Simulation summary

With PBEsol, we obtain for the (100) surface of Ca2Pt2Ge (space group Fdd2) (4.9 Å film) an electronic DOS in a window of about ±0.2 eV centered on the Fermi energy of 0.542 states/eV per atom.
Calculations on an atomically thin sheet of Mo2 Se6 V1 (space group Cm, monoclinic) (1 ML) with r2SCAN+rVV10 yield a VBM depth below vacuum of 5.6 eV.
With r2SCAN, we obtain for the B(i) (q = 0) defect in B5 H3 O11 Sr2 (space group C2, monoclinic) (supercell size: 42 atoms) a net spin magnetic moment per cell of 1 μB and a largest on-site spin moment of 0.179 μB.
With r2SCAN, we obtain for ScMn4P2 (space group P42/mnm) an E_form of -0.5 eV/atom.
With r2SCAN, we obtain for Cl substituting for O (3-fold site) in NaNiAsO4 (space group R-3) (1 in 24) a net spin magnetic moment per cell of 11 μB and a largest on-site spin moment of 1.692 μB.
With r2SCAN+rVV10, we obtain for Bi1 Co1 Nb3 (space group P21/m, monoclinic) a V/N of 18 Å^3/atom.
Calculations on Se6 Sn1 Ti2 (space group P-31m, trigonal) with r2SCAN+D3(BJ) yield a V/N of 23 Å^3/atom.
With r2SCAN, we obtain for S1 Sb2 W1 (space group C2/m, monoclinic) a shortest interatomic distance of 2.377 Å.
With vdW-DF-cx, we obtain for Mg4 Zn3 (space group P63/m, hexagonal) an electronic DOS in a window of about ±0.4 eV centered on the Fermi energy of 0.316 states/eV per atom.
Calculations on Hf1 Ti1 Zr7 (space group P-6m2, hexagonal) with AM05 yield a calculated VBM–CBM gap of 0.0 eV.
Calculations on the Mg4 Sc1 Se5(110) surface (space group I4/mmm, tetragonal) (t_film = 10.8 Å) with SOGGA yield an electronic DOS in a window of about ±0.2 eV centered on the Fermi energy of 0.316 states/eV per atom.
With r2SCAN, we obtain for the Ga1 Ni2 V1(100) surface (space group I4/mmm, tetragonal) (t_film = 7.8 Å) (remark: doubtful: it includes the strain energy of another functional's geometry) an E_surf of 2.1 J m⁻².
With r2SCAN+D3(BJ), we obtain for the La(i) (q = 0) defect in Ca1 La2 O6 Ru1 (space group P21/c, monoclinic) (40-atom cell, μ_i = μ_i(pure element)) (remark: doubtful: it includes the strain energy of another functional's geometry) a defect formation enthalpy ΔH_f of 2.2 eV.
Calculations on a neutral N interstitial in Sc8CN3S3 (space group R-3m) (30-atom cell) with PBEsol yield an electronic DOS in a window of about ±0.4 eV centered on the Fermi energy of 0.299 states/eV per atom.
Calculations on Au1 Ga1 Sc1 (space group P63/mmc, hexagonal) with r2SCAN yield a lattice parameter a of 4.402 Å, a unit-cell parameter c of 6.509 Å, a mass density of 9.476 g cm⁻³, a mean nearest-neighbour distance of 2.700 Å and a shortest interatomic distance of 2.542 Å.
With r2SCAN+D4, we obtain for Al1 Ga1 Se3 (space group C2/m, monoclinic) (remark: doubtful) a conduction-band effective mass of 0.21 mₑ.
With PBEsol, we obtain for Cr2 N4 Nb1 Ti1 (space group P1, triclinic) a lattice parameter a of 2.980 Å, a cell length b of 5.118 Å and a unit-cell parameter c of 9.798 Å.
With r2SCAN, we obtain for ordered Sn0.5Ge0.5 (space group C2/m, monoclinic) a mean bond length at the Ge site for 4-fold coordination of 2.589 Å.
With PET-OMAD-S (machine-learned potential), we obtain for Ca2 Ir3 V1 (space group P63/mmc, hexagonal) an elastic modulus C44 of 36.54 GPa, a Poisson's ratio from the Hill-averaged bulk and shear moduli of 0.334, a v_L (polycrystal) of 4.512 km s⁻¹, a transverse elastic wave velocity in the polycrystal of 2.252 km s⁻¹ and a Debye temperature derived from elastic moduli of 291.5 K.
With HSE12, we obtain for vanadium at the titanium position in ε-Ti2N (12.5% V-doped) an electronic DOS in a window of about ±0.4 eV centered on the Fermi energy of 0.313 states/eV per atom.
With PBEsol, we obtain for a thin (110)-oriented layer of Ga2 In3 Mg4 (thickness t ≈ 8 Å (ordered-cell indices), Cd substitution at the outermost In sites) an electronic DOS in a window of about ±0.2 eV centered on the Fermi energy of 0.382 states/eV per atom.
Calculations on the P(Se) defect (next to 3 Cu and 1 Ge) in orthorhombic Cu2GeSe3 (substituted fraction x = 1/15) with r2SCAN yield an electronic DOS in a window of about ±0.4 eV centered on the Fermi energy of 0.226 states/eV per atom.
Calculations on Pd4 Ti3 (space group I4/mmm, tetragonal) with MEAM (force field) (remark: doubtful: the cell is unstable against strain in DFT) yield an elastic modulus C44 of 76.10 GPa and a Poisson's ratio from the Hill-averaged bulk and shear moduli of 0.352.
Calculations on the Mg(Ag) defect in Ag1 Na1 O1 (space group Cmme, orthorhombic) (substituted fraction x = 1/8) with LDA (remark: doubtful: it includes the strain energy of another functional's geometry) yield a substitution energy E_sub of -1.6 eV.